| formula | space group | functional | shear modulus of elasticity [GPa] | E-modulus [GPa] |
|---|---|---|---|---|
| Na2Ca6Mn8Si15H3O42(BO3) | P1 | r²SCAN+U | 48 | 123 |
| FeAl(PO4)2 | C2 | r²SCAN+U | 21 | 38 |
| niobium molybdenum boride NbMo4B5 | I4_1/a | r2SCAN | 214 | 523 |
| dysprosium protactinium oxide DyPaO4 | I4_1/a | r2SCAN | 93 | 242 |
| B1 AmN | - | r2SCAN | 86 | 217 |
| Ti36Si17BiN18 | P-6m2 | r2SCAN | 113 | 283 |
| Li2CdGeO4 | I-42m | r2SCAN | 36 | 94 |
| hexagonal ZrO | P-62m | PBEsol | 125 | 313 |
| Nb5Ge3B | Pnma | r2SCAN | 79 | 206 |
| LiAgAl2TiSi3O12 | P2_1 | r2SCAN | 24 | 65 |
| ordered Ge0.2Si0.8C | I-4 | r²SCAN+rVV10 | 194 | 451 |
| yttrium scandium silicide Y4ScSi3 | I4/mcm | r2SCAN | 43 | 108 |
| Na12Nb4O15(O2) | P1 | r2SCAN | 36 | 91 |
| Li2Ga2TiGeO8 | P222_1 | r2SCAN | 84 | 216 |
| PtSi15O32 | C2/m | PBEsol | 195 | 478 |
| MgZn7Ge4O16 | P2 | r2SCAN | 80 | 210 |
| Ru-Ir compound RuIr8 | I4/mmm | r2SCAN | 244 | 603 |
| cobalt copper telluride Co2CuTe | P-3m1 | r2SCAN | 14 | 37 |
| manganese molybdenum nitride Mn4MoN5 | I4/m | r2SCAN | 119 | 303 |
| Ga5As3S3 | Pna21 | r²SCAN+rVV10 | 34 | 83 |
| Zn2GeO4 | P4_122 | r²SCAN+rVV10 | 78 | 205 |
| TaO | Pm-3m | PBEsol | 180 | 447 |
| Sc2TeSe2 | R-3m | r²SCAN+rVV10 | 20 | 49 |
| Mg-Ti-Pt-Cu compound Mg2Ti3Pt21Cu2 | R-3m | r2SCAN | 102 | 268 |
| Pt3Be | Pm-3m | r2SCAN | 95 | 254 |
| titanium zinc tin nitride Ti9Zn6Sn2N6 | P-1 | r2SCAN | 46 | 117 |
| Sb2(PO4)2(P2O7) | P-3 | r²SCAN+rVV10 | 50 | 115 |
| lithium bismuth niobium oxide Li2BiNbO6 | R3 | r2SCAN | 83 | 203 |
| La2GeS | R-3m | r2SCAN | 36 | 92 |
| Ga2AlGe3As3O18 | P312 | r2SCAN | 124 | 315 |
| protactinium aluminum carbide Pa2AlC | P6_3/mmc | r2SCAN | 29 | 78 |
| LiY7Cu15TaO32 | P1 | r²SCAN+U | 73 | 192 |